DFT results

- a shorted capacitor of polar (Pca21) Hf0.5Zr0.5O2 (001) between Mo(110) electrodes, 8 cation planes thick, ordered alloy, bcc Mo strained to fit the film, abrupt single-domain model, polarization counted from cubic fluorite, with W in place of all the outermost cations and 1 O added for each outermost cation at its top interface, polarized away from the top interface, at the interface that the polarization points toward: r²SCAN+rVV10 (remark: not checked against measurements; the film became distorted at an interface; the film reconstructed here) distance between the film's outermost cation plane and the first electrode plane 2.60 Å, buckling of the interfacial electrode plane 0.31 Å, Bader charge per unit area of the electrode half nearer the interface 0.50 e/nm², mean O Bader charge (outermost O sites of the film) -1.26 e, maximum height of the film's O atoms above its outermost cation plane 1.09 Å